Calculated properties

| Compound | Space group | Case | Theory | Remark | Net moment [μB per atom] | measured |
|---|---|---|---|---|---|---|
| Co3NiPd | #63 | (010) surface, 11.2 Å thick film | PBEsol | - | 1.2 | - |
| Cs2NaFeCl6 double perovskite | Fm-3m | (110) surface, 14.5 Å film | PBEsol | - | 0.5 | - |
| NiRh4Ru | #6 | - | PBEsol | - | 0.1 | - |
| Ga2Mn5Zn | #139 | (100) surface, 9.4 Å thick film | r²SCAN | - | 2.3 | - |
| AsFe3 | #194 | (0001) surface, 10.5 Å thick film | HSE03 | - | 2.3 | - |
| CoFe2MnNi2Pd2Pt4 | #6 | - | HSE06 | - | 1.4 | - |
| Eu2O2S | #164 | (11-20) surface, 3.8 Å thick film | PBEsol | - | 2.4 | - |
| Sr3Co2O4Cl2 | - | (101) film, about 8 Å thick | HSE06 | - | 0.4 | - |
| CuAlF6 | R-3 | (11-20) surface, 9.7 Å film | SOGGA | - | 0.1 | - |
| Co5Cr | #1 | - | OFR2 | doubtful | 0.8 | - |
| Co4FeNi8 | #12 | (001) surface, 10.1 Å thick film | PBEsol | - | 1.2 | - |
| BiCuO3 | - | thin (100)-oriented layer, about 10 Å thick, orientation given in the ordered crystal's axes, with phosphorus in place of the outermost bismuth | r²SCAN | doubtful: the cell isn't fully relaxed | 0.3 | - |
| Ge2Mn2Pr | #139 | - | BLYP+U | - | 1.2 | saturation moment per atom = 1.18 μB (single crystal, 0 K, magnetization) |
| Ni6Sc2Si | - | thin (0001)-oriented layer, about 11 Å thick, orientation given in the ordered crystal's axes, with iron in place of the outermost nickel | r²SCAN | - | 0.8 | - |
| CoPt2Ni4 | - | (100) film, about 8 Å thick (on the ordered crystal's own axes), with Fe for the outermost Pt | r²SCAN | - | 1.2 | - |
| Co6Ga5Hf | #65 | - | PBEsol | - | 0.1 | - |
| GaNi4Pt4 | - | thin (100)-oriented layer, around 8 Å in thickness, indices relative to the ordered structure's axes | r²SCAN | doubtful | 0.4 | - |
| Al2CeGe2 | #164 | (11-20) surface, 8.5 Å thick film | r²SCAN | doubtful | 0.3 | - |
| LiO6Si2Ti clinopyroxene | #15 | (001) surface, 5.0 Å thick film | r²SCAN | - | 0.1 | - |
| BaNbO6Rh | #149 | (11-20) surface, 5.3 Å thick film | PBEsol | - | 0.0 | - |
| CoCu3Ni4 | #1 | - | r²SCAN | - | 0.5 | - |
| Mg2NiO3 | #164 | - | PBEsol | - | 0.3 | - |
| NiF3 | R-3 | - | vdW-DF | - | 0.2 | - |
| Ti2WCo3Ge3 | Amm2 | (010) surface, 10.5 Å film | HSEsol | doubtful: the cells may be in different spin or electronic states, so their differences needn't come from the stated change | 0.4 | - |